Compound & System & Theory & Remark & Favored charge state with the Fermi energy at the 4H-SiC VBM [e] & Defect charge state with the Fermi level at the conduction band edge of 4H-SiC [e] \\
\hline
Si dangling bond with three C back bonds near the interface of SiO$_2$ on 4H-SiC{0001} polar faces & interface 1 (SiO$_2$ on the silicon face, (0001), of 4H-SiC), 0.8 Å into the 4H-SiC & HISS & one site in one model; shallow levels aren't counted & 1 & -1 \\